DFT results

Pt2SSe3 (P2/m) by PET-MAD-S 1.6 (machine-learned potential) (remark: doubtful: it includes the strain energy of another functional's geometry) => ΔE relative to the P21/m configuration 2.184 meV/atom
Sn2S3Se (Cm) by PBEsol+D3 (remark: doubtful: it includes the strain energy of another functional's geometry) => ΔE relative to the P21/m configuration 1.064 meV/atom
Ta3VC4 (C2/m), ordered, space group R-3m by SevenNet-0 (machine-learned potential) => ΔE relative to the P21/m configuration -6.881 meV/atom
CoNi2Al3 (C2/m) by revPBE (remark: doubtful: it includes the strain energy of another functional's geometry) => ΔE relative to the P21/m configuration 9.174 meV/atom